Computed values

- tetragonal Cd<sub>3</sub>Hg<sub>2</sub>S<sub>4</sub>Se(100) slab (I-4m2), d<sub>slab</sub> = 6.3 Å: HSE06 hybrid DFT VBM depth below vacuum 5.92 eV